{"compound": "Ba2RuCdN", "space_group": "P4/mmm", "method": "GAM", "elastic stiffness coefficient c33 [GPa]": 192.7, "elastic stiffness coefficient c44 [GPa]": 24.16, "ν_H": 0.273, "polycrystalline longitudinal elastic wave velocity v_l [km/s]": 3.602, "transverse sound velocity v_t of the polycrystalline aggregate [km/s]": 2.013, "Debye temperature from elastic constants [K]": 219.8}
{"compound": "B₄PAsBiSb", "space_group": "Pm, No. 6", "method": "HSE", "theoretical electronic band gap [eV]": 0.88}
{"compound": "YAgS₂", "space_group": "C2/m, No. 12", "method": "GGA-PBEsol", "static dielectric constant κ": 13.8}
{"compound": "gallium(III) oxide", "space_group": "Pbca, No. 61", "measured": "Ga2O3 (β, C2/m): band gap = 4.7 eV (approximate)", "method": "GW (G0W0 from PBE)", "theoretical electronic band gap [eV]": 4.27}